DFT results

r2SCAN meta-GGA run on InTaNi2 in P4/mmm finished: reflectance (450 nm) = 49 %, reflectance (550 nm) = 48 %, reflectance (633 nm) = 43 %, reflectance (650 nm) = 43 %
r2SCAN+rVV10 run on AuCa6Sb2 in P-62m finished: reflectance (450 nm) = 26 %, reflectance (550 nm) = 34 %, reflectance (633 nm) = 41 %, reflectance (650 nm) = 42 %
r2SCAN meta-GGA run on CuV3Ta2 in P63/mmc finished: reflectance (450 nm) = 54 %, reflectance (550 nm) = 58 %, reflectance (633 nm) = 56 %, reflectance (650 nm) = 57 %
r2SCAN+rVV10 run on Sr3As in R-3m finished: reflectance (450 nm) = 18 %, reflectance (550 nm) = 30 %, reflectance (633 nm) = 28 %, reflectance (650 nm) = 29 %
r2SCAN meta-GGA run on SnPd2Ca2 in Fdd2 finished: reflectance (450 nm) = 51 %, reflectance (550 nm) = 55 %, reflectance (633 nm) = 61 %, reflectance (650 nm) = 61 %
r2SCAN meta-GGA run on GdTc2P2 in I4/mmm finished: reflectance (450 nm) = 41 %, reflectance (550 nm) = 47 %, reflectance (633 nm) = 44 %, reflectance (650 nm) = 43 %
r2SCAN meta-GGA run on Zr12InAl3 in P4/mmm finished: reflectance (450 nm) = 57 %, reflectance (550 nm) = 58 %, reflectance (633 nm) = 53 %, reflectance (650 nm) = 54 %
r2SCAN meta-GGA run on Ga3AuPd in Immm finished: reflectance (450 nm) = 67 %, reflectance (550 nm) = 72 %, reflectance (633 nm) = 72 %, reflectance (650 nm) = 72 %
r2SCAN meta-GGA run on DyHg2 in P6/mmm finished: reflectance (450 nm) = 45 %, reflectance (550 nm) = 52 %, reflectance (633 nm) = 56 %, reflectance (650 nm) = 56 %
r2SCAN meta-GGA run on YAsS in Pnma finished: reflectance (450 nm) = 36 %, reflectance (550 nm) = 44 %, reflectance (633 nm) = 49 %, reflectance (650 nm) = 49 %
r2SCAN meta-GGA run on MnMoVTi in P4mm finished: reflectance (450 nm) = 58 %, reflectance (550 nm) = 56 %, reflectance (633 nm) = 59 %, reflectance (650 nm) = 60 %
r2SCAN meta-GGA run on Pt6Y2Si in C2/m finished: reflectance (450 nm) = 54 %, reflectance (550 nm) = 55 %, reflectance (633 nm) = 58 %, reflectance (650 nm) = 59 %
r2SCAN+rVV10 run on MgLaCa2N in P4/mmm finished: reflectance (450 nm) = 55 %, reflectance (550 nm) = 38 %, reflectance (633 nm) = 35 %, reflectance (650 nm) = 33 %
r2SCAN+rVV10 run on Bi2ZnCa in P4/nmm finished: reflectance (450 nm) = 60 %, reflectance (550 nm) = 49 %, reflectance (633 nm) = 40 %, reflectance (650 nm) = 39 %
r2SCAN meta-GGA run on SrMgPdZn in R3m finished: reflectance (450 nm) = 58 %, reflectance (550 nm) = 66 %, reflectance (633 nm) = 70 %, reflectance (650 nm) = 71 %
r2SCAN meta-GGA run on ZnRh6P4 in P-6m2 finished: reflectance (450 nm) = 48 %, reflectance (550 nm) = 46 %, reflectance (633 nm) = 46 %, reflectance (650 nm) = 46 %
r2SCAN meta-GGA run on ZnPdRhMn in F-43m finished: reflectance (450 nm) = 53 %, reflectance (550 nm) = 55 %, reflectance (633 nm) = 55 %, reflectance (650 nm) = 55 %
r2SCAN meta-GGA run on C15 Pt2Na finished: reflectance (450 nm) = 64 %, reflectance (550 nm) = 75 %, reflectance (633 nm) = 74 %, reflectance (650 nm) = 73 %
r2SCAN+rVV10 run on NbBi2 in C2/m finished: reflectance (450 nm) = 54 %, reflectance (550 nm) = 55 %, reflectance (633 nm) = 54 %, reflectance (650 nm) = 54 %
r2SCAN meta-GGA run on Al4Ga2Ba in Cmmm finished: reflectance (450 nm) = 71 %, reflectance (550 nm) = 70 %, reflectance (633 nm) = 66 %, reflectance (650 nm) = 66 %
r2SCAN meta-GGA run on NiSmGe3 in Cmmm finished: reflectance (450 nm) = 49 %, reflectance (550 nm) = 53 %, reflectance (633 nm) = 56 %, reflectance (650 nm) = 56 %
r2SCAN meta-GGA run on In8Mg3 in C2/m finished: reflectance (450 nm) = 90 %, reflectance (550 nm) = 90 %, reflectance (633 nm) = 90 %, reflectance (650 nm) = 90 %
r2SCAN meta-GGA run on CuFeP in P4/nmm finished: reflectance (450 nm) = 43 %, reflectance (550 nm) = 55 %, reflectance (633 nm) = 59 %, reflectance (650 nm) = 59 %
r2SCAN meta-GGA run on Ca2MgPd3Ge4 in P-4m2 finished: reflectance (450 nm) = 32 %, reflectance (550 nm) = 63 %, reflectance (633 nm) = 72 %, reflectance (650 nm) = 72 %